{"formula": "alpha-Al₂O₃", "case": "Cl replacing O adjacent to Ga replacing Al, charge +2, spin 1/2, about C1 symmetry, nucleus: Al with 5 O at 1.77 to 2.04 Å and 1 Cl at 2.27 Å, 2.01 Å from the atom with the most spin", "xc": "HSE06", "remark": "the isotropic part lacks core polarization", "²⁷Al principal hyperfine constant Aii (smallest in magnitude) [MHz]": -7.75, "intermediate-magnitude principal component of A(²⁷Al) [MHz]": -9.88, "largest-magnitude principal value of the ²⁷Al hyperfine tensor [MHz]": -10.2}
{"formula": "w-AlN", "case": "Ca replacing Al adjacent to Ca replacing Al, charge +1, spin 3/2, about C1 symmetry, nucleus: Al with 4 N at 1.86 to 1.90 Å, 3.92 Å from the atom with the most spin", "xc": "HSE06", "remark": "the ground state is unsure; the isotropic part lacks core polarization", "²⁷Al principal hyperfine constant Aii (smallest in magnitude) [MHz]": -8.81, "intermediate-magnitude principal component of A(²⁷Al) [MHz]": -9.51, "largest-magnitude principal value of the ²⁷Al hyperfine tensor [MHz]": -9.70}